Calculated properties

clean hexagonal La2O3(0001), surface O atom (bonded to 4 La; 0.7 Å below the adsorbate-free surface's top heavy atom) beside reacted MeOH (split into CH3O (on La) and H (on La and O)), coverage = 0.83/nm2 | r2SCAN+rVV10 (remark: other products may be lower) | length of the shortest oxygen–lanthanum bond 2.29 Å | maximum bond distance r_max(O–La) 2.77 Å